DFT results

NaSe in P63/mmc, (11-20) surface, 7.0 Å film by HSE => ionization potential 4.76 eV
Sn2PtS5Se in Cm, isolated sheet, 1-layer slab by HISS (remark: doubtful) => ionization potential 7.24 eV